non-crystalline Zn<sub>24.7</sub>In<sub>10.8</sub>Ga<sub>9.4</sub>O<sub>55.1</sub>
functional: r²SCAN+rVV10
remark: a learned potential made the glass
mass density: 5.777 g cm⁻³
Young's modulus: 96.6 GPa
mean cationic coordination number ⟨CN⟩: 4.49
mean bond length ⟨d⟩: 2.010 Å
formation energy: -1.70 eV atom⁻¹

non-crystalline Hf<sub>16.9</sub>Si<sub>13.9</sub>La<sub>3</sub>O<sub>66.2</sub>
functional: r²SCAN with HSE06's shift
remark: a learned potential made the glass
computed Tauc gap: 5.93 eV
refractive index at a wavelength of 633 nm: 1.837

non-crystalline Si–Al–B–O–N (28 at.% Si, 6.1 at.% Al, 3.8 at.% B, 44.7 at.% O and 17.4 at.% N)
functional: r2SCAN
remark: a learned potential made the glass
total dielectric constant (electronic + ionic): 5.43

amorphous C78Si16B6 at 2.921 g/cm³
functional: r²SCAN+rVV10
remark: a learned potential made the glass
Young's modulus: 388 GPa
average coordination number Z: 3.67
mean bond length ⟨d⟩: 1.652 Å
formation energy: 0.535 eV atom⁻¹
pressure P: 9.0 GPa

non-crystalline GeTeSe (atomic ratio Ge:Te:Se = 23:39:38)
functional: r²SCAN+rVV10
remark: a learned potential made the glass
mass density: 4.805 g cm⁻³
Young's modulus: 16.8 GPa
average coordination number Z: 2.50
mean bond length ⟨d⟩: 2.524 Å
formation energy: -0.0643 eV atom⁻¹

non-crystalline Zr<sub>17.8</sub>Ti<sub>7.2</sub>W<sub>6.2</sub>O<sub>68.8</sub>
functional: r²SCAN+rVV10
remark: a learned potential made the glass
mass density: 5.527 g cm⁻³
Young's modulus: 106 GPa
mean cationic coordination number ⟨CN⟩: 6.04
mean bond length ⟨d⟩: 2.041 Å
formation energy: -3.23 eV atom⁻¹

non-crystalline Sn<sub>14.7</sub>Ge<sub>10.5</sub>In<sub>9.8</sub>O<sub>65</sub>
functional: r²SCAN+rVV10
remark: a learned potential made the glass
mass density: 6.118 g cm⁻³
Young's modulus: 106 GPa
mean cationic coordination number ⟨CN⟩: 5.49
mean bond length ⟨d⟩: 2.030 Å
formation energy: -1.75 eV atom⁻¹

amorphous Co38Ni33B29
functional: r2SCAN
remark: a learned potential made the glass
mass density: 8.099 g cm⁻³
average coordination number Z: 11.9
mean bond length ⟨d⟩: 2.344 Å
formation energy: -0.0412 eV atom⁻¹

amorphous Sc44La31Zr19Al6 oxide
functional: r²SCAN with HSE06's shift
remark: a learned potential made the glass
computed Tauc gap: 5.28 eV
refractive index at a wavelength of 633 nm: 2.077

amorphous As22Sb22Te32Se24
functional: r²SCAN+rVV10
remark: a learned potential made the glass
mass density: 5.386 g cm⁻³
Young's modulus: 20.5 GPa
average coordination number Z: 2.54
mean bond length ⟨d⟩: 2.677 Å
formation energy: -0.0116 eV atom⁻¹

non-crystalline Si–Al–La–O–N (20.7 at.% Si, 12 at.% Al, 4.9 at.% La, 53.7 at.% O and 8.7 at.% N)
functional: r²SCAN+rVV10
remark: a learned potential made the glass
mass density: 3.322 g cm⁻³
Young's modulus: 103 GPa
mean cationic coordination number ⟨CN⟩: 4.56
mean bond length ⟨d⟩: 1.896 Å
formation energy: -2.84 eV atom⁻¹

non-crystalline La–Y–Sr–O–N (24.4 at.% La, 16.3 at.% Y, 4.5 at.% Sr, 33.4 at.% O and 21.4 at.% N)
functional: r2SCAN
remark: a learned potential made the glass
total dielectric constant (electronic + ionic): 26.2

non-crystalline GeSiTe (atomic ratio Ge:Si:Te = 14:49:37)
functional: r²SCAN with HSE06's shift
remark: a learned potential made the glass; this method failed a lab check: Tauc gap, between like materials
computed Tauc gap: 0.896 eV

non-crystalline WZnN (atomic ratio W:Zn:N = 68:13:19)
functional: r2SCAN
remark: a learned potential made the glass
mass density: 15.79 g cm⁻³
average coordination number Z: 10.9
mean bond length ⟨d⟩: 2.740 Å
formation energy: 0.214 eV atom⁻¹

non-crystalline Sn<sub>19.2</sub>In<sub>17</sub>O<sub>63.8</sub>
functional: r²SCAN with HSE06's shift
remark: a learned potential made the glass
refractive index at a wavelength of 633 nm: 2.108

amorphous As42Ge13Se45
functional: r2SCAN
remark: a learned potential made the glass
total dielectric constant (electronic + ionic): 11.0

amorphous B65Na35 oxide
functional: r2SCAN
remark: a learned potential made the glass
total dielectric constant (electronic + ionic): 5.52

amorphous Si65B35 oxide
functional: r2SCAN
remark: a learned potential made the glass
total dielectric constant (electronic + ionic): 3.55

non-crystalline Si–La–O–N (31.2 at.% Si, 10.4 at.% La, 19.3 at.% O and 39.1 at.% N)
functional: r2SCAN
remark: a learned potential made the glass
total dielectric constant (electronic + ionic): 13.4

non-crystalline GaSbTe (atomic ratio Ga:Sb:Te = 8:13:79)
functional: a learned potential
mass density: 5.837 g cm⁻³
atom density: 28.76 atoms/nm³
MCN: 2.84

non-crystalline GeAsSbSe (atomic ratio Ge:As:Sb:Se = 9:10:11:70)
functional: r²SCAN+rVV10
remark: a learned potential made the glass
mass density: 4.576 g cm⁻³
Young's modulus: 16.0 GPa
average coordination number Z: 2.41
mean bond length ⟨d⟩: 2.462 Å
formation energy: -0.0959 eV atom⁻¹

non-crystalline Hf–Si–Y–O–N (21.8 at.% Hf, 8.5 at.% Si, 6.7 at.% Y, 47.9 at.% O and 15.1 at.% N)
functional: r²SCAN with HSE06's shift
remark: a learned potential made the glass
computed Tauc gap: 4.20 eV
refractive index at a wavelength of 633 nm: 2.103

non-crystalline Hf<sub>21.5</sub>Si<sub>10.2</sub>Mg<sub>2.4</sub>O<sub>65.9</sub>
functional: r2SCAN
remark: a learned potential made the glass
total dielectric constant (electronic + ionic): 12.1

non-crystalline Ta<sub>20.7</sub>Zn<sub>13.8</sub>O<sub>65.5</sub>
functional: r²SCAN+rVV10
remark: a learned potential made the glass
mass density: 7.260 g cm⁻³
Young's modulus: 95.1 GPa
mean cationic coordination number ⟨CN⟩: 5.21
mean bond length ⟨d⟩: 1.977 Å
formation energy: -2.63 eV atom⁻¹

a-CoNbP (atomic ratio Co:Nb:P = 68:16:16)
functional: r2SCAN
remark: a learned potential made the glass
mass density: 8.356 g cm⁻³
average coordination number Z: 12.2
mean bond length ⟨d⟩: 2.563 Å
formation energy: -0.153 eV atom⁻¹

amorphous Zr81Sc19 oxide
functional: r²SCAN with HSE06's shift
remark: a learned potential made the glass
computed Tauc gap: 5.13 eV
refractive index at a wavelength of 633 nm: 2.196

non-crystalline Ta<sub>26.8</sub>Te<sub>2</sub>O<sub>71.1</sub>
functional: r²SCAN with HSE06's shift
remark: a learned potential made the glass
computed Tauc gap: 4.50 eV
refractive index at a wavelength of 633 nm: 2.098

non-crystalline Si<sub>14.5</sub>Zr<sub>8.5</sub>Al<sub>6.4</sub>La<sub>6</sub>O<sub>64.6</sub>
functional: r2SCAN
remark: a learned potential made the glass
total dielectric constant (electronic + ionic): 11.4

non-crystalline AsTeSe (atomic ratio As:Te:Se = 59:7.8:33.2)
functional: a learned potential
mass density: 4.490 g cm⁻³
atom density: 33.64 atoms/nm³
MCN: 2.607

non-crystalline GaGeSbSe (atomic ratio Ga:Ge:Sb:Se = 12:11.5:24:52.5)
functional: a learned potential
mass density: 5.050 g cm⁻³
atom density: 34.80 atoms/nm³
MCN: 2.998

amorphous Nb57Zr31Ta12 oxide
functional: r²SCAN with HSE06's shift
remark: a learned potential made the glass
computed Tauc gap: 4.36 eV
refractive index at a wavelength of 633 nm: 2.136

non-crystalline Ta<sub>16.6</sub>Sc<sub>8.3</sub>Hf<sub>5.4</sub>Si<sub>1.6</sub>O<sub>68.1</sub>
functional: r²SCAN+rVV10
remark: a learned potential made the glass
mass density: 7.149 g cm⁻³
Young's modulus: 111 GPa
mean cationic coordination number ⟨CN⟩: 5.88
mean bond length ⟨d⟩: 2.023 Å
formation energy: -3.32 eV atom⁻¹